DFT results

FeCo2NiB2 [Cm], +1% biaxial strain in the (010) plane by DFT-PBEsol => atomic volume 8.6 Å³ per atom
GaN2Sc [P3m1], lattice fixed to that of InGaN2 by PET-MAD-S 1.6 (machine-learned potential) => c44 50.35 GPa, ν (Hill average) 0.293, polycrystalline longitudinal elastic wave velocity vl 6.948 km s⁻¹, speed of sound (shear waves, polycrystal) 3.762 km s⁻¹, Debye temperature from elastic constants 525.6 K
C40 tantalum disilicide by WC => N(E) within ~0.2 eV of EF 0.339 states/eV per atom
AlAsInSb [R3m], -1.5% axial strain in the [0001] direction by DFT-PBE => cell parameter a 4.410 Å, c lattice constant 21.09 Å, density 4.748 g/cc, mean nearest-neighbour (NN) spacing 2.576 Å, smallest first-neighbour distance of antimony 2.689 Å, distance from Sb to its farthest first-shell neighbor 2.844 Å